1. BaCa3Se4 [P4/mmm], 4 GPa: DFT-PBEsol atomic volume 26 Å³ per atom
2. ZnTl2SnAs4 [I-42m]: DFT-PBEsol lowest zone-centre optic mode frequency (negative when imaginary) 38.53 1/cm